NbC (Fm-3m), Ga migration by the vacancy mechanism, on Nb's site, paired with a vacancy of Nb | optB86b-vdW on r²SCAN geometries (remark: not checked against measurements) | solute-vacancy binding energy (positive if they attract): -0.01 eV
Ni₂Al₃ (P3̄m1), molybdenum diffusing by the vacancy mechanism, Ni-site substitutional–vacancy pair, vacancy also on the Ni site | RPBE on r²SCAN geometries (remark: not checked against measurements) | solute-vacancy binding energy (positive if they attract): 0.80 eV
dimolybdenum carbide (Mo₂C) (Pbcn), indium diffusing by the vacancy mechanism, on the Mo site, paired with a V_Mo, axes a < c < b | PBEsol on r²SCAN geometries (remark: not checked against measurements) | solute-vacancy binding energy (positive if they attract): 0.69 eV